{"compound": "InGaZnO4 (amorphous, quench rate = 3 K/ps)", "system": "O atom (bonded to 1 Ga and 3 Zn; to 1 In, 1 Ga and 2 Zn without the defect; 2.59 Å from the defect) at interstitial H (charge -1; as H on metal; nearest metals In at 1.8 Å, Zn at 1.9 Å, Zn at 2.1 Å, Zn at 2.3 Å and In at 3.2 Å)", "method": "HSE06 on r2SCAN geometries", "remark": "such values missed their lab check; a learned potential made the glass; usually not the lowest form at this charge; includes a lasting rearrangement of the glass", "quadrupole coupling C_Q of ¹⁷O [MHz]": 2.89}